Simulation summary

We ran HSE06 on Hf₃Pt₂CuInSn₂ in P3m1, trigonal and found that its computed band gap is 0.71 eV.

We ran HSE06 on LiTlZn₂S₄ in I4̄2m, tetragonal and found that its computed band gap is 2.42 eV.

When AgMg₂GaSe₄ in I4̄2m, tetragonal is calculated with r2SCAN+rVV10, the computed band gap is 2.00 eV.

When SrMgRuSi₂ in P4/nmm, tetragonal is calculated with PBEsol, the computed band gap is 0.00 eV.

When Ca4P2O in I-42d is calculated with HSE06, the computed band gap is 1.79 eV.

When Cu4SnS4 (Pnma) is measured, the band gap is 0.92 eV. When Cu4SnS4 in Pnma is calculated with HSE06, the computed band gap is 0.58 eV.

We ran r²SCAN on Ge₂SiN₄ in Imma, orthorhombic and found that its computed band gap is 2.87 eV.

We ran HSE06 on K₈OSe₃ in Pm3̄m, cubic and found that its computed band gap is 2.57 eV.

When AuIn3O6 in P-1 is calculated with HSE06, the computed band gap is 2.58 eV.

We ran HSE06 on Lu₃TaV₇SiO₂₄ in P1, triclinic and found that its computed band gap is 2.37 eV.

When LiPaO₃ in I4₁/amd, tetragonal is calculated with HSE06, the computed band gap is 4.16 eV.

We ran HSE06 on MgZn(NH2)2F2 in P21 and found that its computed band gap is 4.84 eV.

We ran HSE06 on Ba₂Cd₃O₅ in Immm, orthorhombic and found that its computed band gap is 1.60 eV.

When Gd2Mo3O12 in Ia-3d is calculated with HSE06, the computed band gap is 5.39 eV.

We ran G0W0 with spin-orbit coupling on AgAu2Sc2InO6 in C2/m and found that its computed band gap is 2.84 eV.

We ran HSE06 on CdBe3Se4 in I-42m and found that its computed band gap is 3.53 eV.